[harmonic transition-state theory on RPBE//rev-vdW-DF2] loss of one H atom from adsorbed CH3CH2OH to the Rh(111) surface, leaving CH3CH2O* and H*, at a fluorine precoverage of 9.9 atoms per nm², periodic surface cell of 1.01 square nanometres (remark: the barrier may be too high, as the path starts above the reactants' lowest state): log10 of the forward rate coefficient in s⁻¹ at 200 °C = -8.2, log10 of the forward rate coefficient in s⁻¹ at 300 °C = -4.4, log10 of the forward rate coefficient in s⁻¹ at 400 °C = -1.7, log10 of the reverse reaction rate per site in s⁻¹ at unit coverages and 300 °C = 4.4, log10 of the reactive sticking coefficient at 300 °C, neglecting site blocking by the layer = -15.5